Calculated properties

r2SCAN+rVV10 shifted to the HSE06 gap predicts that C₇H₁₁N₃O₄ (P2₁) has a photon energy hν at the 1 per micron onset of direct absorption of 5.54 eV, a calculated onset energy in excess of the band gap Eg of 0.03 eV, a photon energy hν at the 10 per micron onset of direct absorption of 6.75 eV, a 589 nm absorption coefficient due to k-conserving transitions of 0.00 per μm and an ideal solar conversion efficiency of a 0.5 micron thick PV cell without phonon-assisted absorption of 0.0 %.

DFT-r2SCAN gives BaCuInS₃ (Cmcm) a ratio of bulk modulus to shear modulus of 2.23, a longitudinal sound velocity vL of 4.25 km/s, a shear wave velocity of 2.25 km/s, a Debye sound velocity vD of 2.51 km/s, a Debye characteristic temperature of 266 K and a minimum lattice thermal conductivity κ_min of 0.62 W/(m K).

DFT-r2SCAN gives Au₄CaZn₂ (I4/mmm) a single-crystal elastic constant C11 of 138 GPa, a single-crystal elastic constant C12 of 104 GPa, a single-crystal elastic constant C13 of 71.6 GPa, a single-crystal elastic constant C33 of 189 GPa, a single-crystal elastic constant C44 of 12.3 GPa and a single-crystal elastic constant C66 of 19.6 GPa.

DFT-r2SCAN predicts that 6-manganese tetraphosphide (P1̄) has a ratio of bulk modulus to shear modulus of 1.14, a longitudinal sound velocity vL of 8.74 km/s, a shear wave velocity of 5.56 km/s, a Debye sound velocity vD of 6.11 km/s, a Debye characteristic temperature of 746 K and a minimum lattice thermal conductivity κ_min of 1.9 W/(m K).

DFT-r2SCAN gives Be₉ScTc₂ (P6₃/mmc) a λ_dip (reflectance) of 450 nm and a dip reflectance of 54 %.

DFT-r2SCAN gives MgV2Pd8 (C2/m) a largest spin magnetic moment in an atom-centered sphere of 1.65 Bohr magnetons.

r2SCAN+rVV10 gives BrCl₃CuGa (P1) a me* at 10° from [110] of 0.45 m_0, a me* at 18° from the ab-plane normal of 0.52 m_0 and a me* at 15° from [11̄0] of 0.54 m_0.

r2SCAN+U+rVV10 gives I₆MnPo (P3̄1m) an E_f of -0.43 eV atom⁻¹.

r2SCAN+rVV10 predicts that BrH₂K (Pmmn) has an energy above hull (E_hull) of 38 meV atom⁻¹, a cohesive energy of the solid of 2.72 eV atom⁻¹ and a density ρ of 2.21 g/cm3.

DFT-r2SCAN gives CuMg₃Zn₈ (R3m) a Drude plasma energy ħΩ_p of 5.97 eV, a √⟨v_F²⟩ of 9.73 ×10⁵ m/s, a resistivity–mean free path product (ρλ) of 14.2 ×10⁻¹⁶ Ω m², a minimum plasma energy ħω_p of 5.93 eV, a largest principal plasma frequency of 6.04 eV and an electrical resistivity times electron mean free path (ρ·λ) for transport along the best axis of 13.8 ×10⁻¹⁶ Ω m².

DFT-r2SCAN predicts that AlCeIr (Pnma) has a bulk modulus B0 of 118 GPa.

DFT-r2SCAN gives AlGa₅Mg (P4/mmm) a width of the energy range where the principal components of Re ε differ in sign of 0.00 eV and a mean imaginary part of the interband dielectric function from 800 to 2500 nm of 67.

r2SCAN+U predicts that potassium copper phosphate (Pbca) has an energy above hull (E_hull) of 0.0 meV atom⁻¹ and a density ρ of 3.21 g/cm3.

DFT-r2SCAN predicts that Si₅Y₃ (Fdd2) has an Im ε_inter at ħω = 0.5 eV of 41, an Im ε_inter at ħω = 0.75 eV of 36, an Im ε_inter at ħω = 1 eV of 30, an Im ε_inter at ħω = 1.25 eV of 28, an Im ε_inter at ħω = 1.5 eV of 23 and an Im ε_inter at ħω = 2 eV of 23.

DFT-HSE06 predicts that LuYCr2O8 (F222) has a calculated band-gap energy of 1.91 eV.

DFT-r2SCAN gives Mg₂Ni₃Sc₂ (R3̄m) a λ_dip (reflectance) of 420 nm and a dip reflectance of 42 %.